Simulation summary

InGa2B2P5 (space group R3m), (11-20) surface, 5.4 Å film | PET-OMAD-S+D3(BJ) (machine-learned potential) (remark: doubtful: the cells may differ in a second way, such as a distortion that only some of them made, so their differences needn't come from the stated change) | surface energy 0.87 J/m2
Pt8PdAl2 (space group C2/m), (001) surface, 11.9 Å film | WC (remark: doubtful: it includes the strain energy of another functional's geometry) | surface energy 2.28 J/m2
RbPtO6I (space group P312), (11-20) facet, 5.2 Å film | MACE-MPA-0 (machine-learned potential) | surface energy 0.66 J/m2
Hf2VC3 (space group P-3m1), (10-10) facet, 10.9 Å film | DFT-LDA (remark: doubtful: it includes the strain energy of another functional's geometry) | surface energy 3.21 J/m2